Compound	Space group	System	Method	Remark	Density of states within about 0.4 eV of the Fermi level [states/eV per atom]
Ga6ZnHf	P4/mmm, #123	-	SG4	-	0.392
ZnCu4Hf	F-43m, #216	-	GAM	-	0.298
Ni3TiSi4	Pm, #6	neutral antisite Ni on the Ti sublattice (Ni_Ti), 32-atom supercell	vdW-DF2	-	0.511
Sn5Ge2Si5	Pm, #6	Al dopant on a Si site (Al_Si) (site 4 of 5), 20% Al-doped	rVV10	-	0.183
RhZr3Hf3Sb2	P31m, #157	-	SCAN+rVV10	-	0.717
Al4Ir2Fe	P4/mmm, #123	-	OFR2	-	0.328
CuRh2Sr3	R-3c, #167	neutral Rh monovacancy (V_Rh), 24-atom supercell	vdW-DF-cx	-	0.577
Nb4O5	P4_2/nmc, #137	vanadium dopant on a Nb site, 1/16 substitution	r²SCAN+SOC	-	0.313
WTi2Ge2	P4/mbm, #127	-	r²SCAN-L	-	0.442
fluorite-type cobalt disilicide	-	Mo dopant on a Co site (Mo_Co), 1/8 substitution	PBEsol	-	0.279
PtPd2B2	C2, #5	-	BLYP	-	0.168
GaTiF6	R-3, #148	-	r2SCAN	doubtful: the run may have ended in a false, metastable or unconverged electronic or spin state	0.354
AgCo2S4	I4_1/amd, #141	Bi dopant on an Ag site (Bi_Ag), 1/4 substitution	r2SCAN	-	0.343
SrNiGe3	I4mm	neutral Sr vacancy, 25-atom cell	SG4	-	0.380
SnAl3Sr2	R-3m, #166	Tl dopant on an Al site (Tl_Al), 1/12 substitution	r2SCAN	-	0.383
CaScCu2Ga2	P-3m1	-	PBEsol	-	0.499